crystal	case	theory	remark	result
a-SiO2 (4.1 OH/nm²)	Mo(CO)6 adsorbed on a full inhibitor layer of trimethoxy(propyl)silane (bound by Si(nPr)(OMe)3 + H* → SiC5H13O2* + CH4O; 2.8 per nm²), less one molecule per cell,, 1.45 nm² cell	transition-state theory on r2SCAN+rVV10	not checked against measurements; one patch of a glass that a learned potential made; the slab has a lower form; with estimated vibrations	Ea(molecular desorption, 250 °C) in the Arrhenius rate law 0.62 eV; log10(ν_des / s⁻¹) for desorption of the intact molecule at 250 °C 16.4; log10 of the molecular desorption rate constant in s⁻¹ at 150 °C 9.0; log10 of the molecular desorption rate constant in s⁻¹ at 250 °C 10.4; log10 of the molecular desorption rate constant in s⁻¹ at 350 °C 11.4
bare W(110)	H2O adsorbed on a full inhibitor layer of butanal (bound by butanal → C4H7O* + ½ H2; 4.0 per nm²), 1.48 nm² cell	transition-state theory on optB88-vdW//r2SCAN+rVV10	r2SCAN+rVV10 missed its lab check on layers' densities and losses	Ea(molecular desorption, 250 °C) in the Arrhenius rate law 0.55 eV; log10 of the molecular desorption rate constant in s⁻¹ at 150 °C 10.7; log10 of the molecular desorption rate constant in s⁻¹ at 250 °C 12.0; log10 of the molecular desorption rate constant in s⁻¹ at 350 °C 12.8
a-HfO2 (6.7 OH/nm²)	MoCl5 adsorbed on a full inhibitor layer of acetic acid (bound by AcOH + OH* → C2H3O2* + H2O; 6.7 per nm²), 1.19 nm² cell	transition-state theory on r2SCAN+rVV10	not checked against measurements; one patch of a glass that a learned potential made; with estimated vibrations	Ea(molecular desorption, 400 °C) in the Arrhenius rate law 1.30 eV; log10(ν_des / s⁻¹) for desorption of the intact molecule at 400 °C 19.1; log10 of the molecular desorption rate constant in s⁻¹ at 250 °C 6.5; log10 of the molecular desorption rate constant in s⁻¹ at 400 °C 9.3; log10 of the molecular desorption rate constant in s⁻¹ at 550 °C 11.1
a-Al2O3 (7.2 OH/nm²)	bis(ethylbenzene)molybdenum adsorbed on a full inhibitor layer of butylphosphonic acid (bound by BuPO3H2 + OH* → PC4H10O3* + H2O; 5.4 per nm²), 1.11 nm² cell	transition-state theory on optB88-vdW//r2SCAN+rVV10	not checked against measurements; crowded by its periodic images; one patch of a glass that a learned potential made; the reference layer relaxed to a lower form; the slab has a lower form; with estimated vibrations	Ea(molecular desorption, 250 °C) in the Arrhenius rate law 0.99 eV; log10 of the molecular desorption rate constant in s⁻¹ at 150 °C 6.7; log10 of the molecular desorption rate constant in s⁻¹ at 250 °C 8.9; log10 of the molecular desorption rate constant in s⁻¹ at 350 °C 10.4
bare Ru(0001) slab	MoCl5 adsorbed on a full inhibitor layer of acetylacetone (enol) (bound by Hacac → C5H7O2* + ½ H2; 2.5 per nm²), 1.57 nm² cell	transition-state theory on optB88-vdW//r2SCAN+rVV10	not checked against measurements; it binds more strongly between the inhibitors; the adsorbed precursor is ionized, so this holds only at about one per cell; with estimated vibrations	Ea(molecular desorption, 400 °C) in the Arrhenius rate law 1.64 eV; log10 of the molecular desorption rate constant in s⁻¹ at 250 °C 1.0; log10 of the molecular desorption rate constant in s⁻¹ at 400 °C 4.6; log10 of the molecular desorption rate constant in s⁻¹ at 550 °C 6.8
amorphous Si3N4 with 4.3 NH2 and 4.3 NH per nm², carrying the product of Mo(CO)6 → Mo(CO)5* + CO	H2 adsorbed, 1.16 nm² cell	transition-state theory on r2SCAN+rVV10	not checked against measurements; one patch of a glass that a learned potential made; the slab has a lower form	Ea(molecular desorption, 250 °C) in the Arrhenius rate law 0.00 eV; log10(ν_des / s⁻¹) for desorption of the intact molecule at 250 °C 12.8; log10 of the molecular desorption rate constant in s⁻¹ at 150 °C 12.8; log10 of the molecular desorption rate constant in s⁻¹ at 250 °C 12.8; log10 of the molecular desorption rate constant in s⁻¹ at 350 °C 12.8; log10 of the molecular desorption rate constant in s⁻¹ at 450 °C 12.8